First-principles data

PBEsol run on Ir transport along the (11-21)/[1-100] symmetric tilt grain boundary in hexagonal close-packed Ru (remark: the same calculation in r2SCAN missed its lab check) finished: Arrhenius activation energy for diffusion along [1-100], including any point-defect formation term = 3.58 eV, Arrhenius activation energy for diffusion along [11-2-6], including any point-defect formation term = 3.59 eV, activation energy in the easiest direction minus the bulk value = -2.12 eV, minimum Qgb plus segregation energy, relative to lattice diffusion = -2.12 eV
PBEsol run on O diffusion along the Σ19 (331)[1-10] symmetric tilt grain boundary in fcc Cu (remark: the same calculation in r2SCAN missed its lab check) finished: Arrhenius activation energy for diffusion along [1-10], including any point-defect formation term = 0.15 eV, Arrhenius activation energy for diffusion along [11-6], including any point-defect formation term = 1.29 eV, activation energy in the easiest direction minus the bulk value = -0.42 eV, minimum Qgb plus segregation energy, relative to lattice diffusion = -1.53 eV
RPBE run on B diffusion along the Σ5 (001) twist GB in fcc Ir (remark: the same calculation in r2SCAN missed its lab check; may depend on the cell's width) finished: Arrhenius activation energy for diffusion along [310], including any point-defect formation term = 1.56 eV, activation energy in the easiest direction minus the bulk value = -0.70 eV, minimum Qgb plus segregation energy, relative to lattice diffusion = -1.95 eV
RPBE run on S diffusion along the coincidence interface of Cu(111) with Ta-terminated trigonal Ta2N(0001), 13:9 lattice match, 13.9° rotation, strains of -1.2% and -1.2% in Ta2N (remark: the same calculation in r2SCAN missed its lab check; an idealized interface) finished: Arrhenius activation energy for diffusion along [-101], including any point-defect formation term = 1.39 eV, Arrhenius activation energy for diffusion along [1-21], including any point-defect formation term = 1.39 eV, activation energy in the easiest direction minus the bulk value = 0.11 eV, minimum Qgb plus segregation energy, relative to lattice diffusion = -0.96 eV